Simulation summary

Crystal, Symmetry, Case, Theory, Remark, Result
Hf2NiCu3AlGa, P3m1, at 2.5 GPa, GGA-PBEsol, -, density of states within about 0.4 eV of the Fermi level 0.427 states/eV per atom
MnVRh₂, #123, -, LDA, not the ground state, magnetic moment 0.44 μB/atom
Cr₃GaC₂, #194, -, HSE, -, magnetic moment 1.09 μB/atom
ZrCu2Sn, P63/mmc, -1.2% biaxial strain in the (0001) plane, r²SCAN, -, lattice constant a 4.245 Å; lattice constant c 8.527 Å; density 8.412 g/cm³; mean distance to the nearest neighbour 2.587 Å; shortest distance from Cu to its first shell of neighbours 2.497 Å; longest distance from Cu to its first shell of neighbours 3.021 Å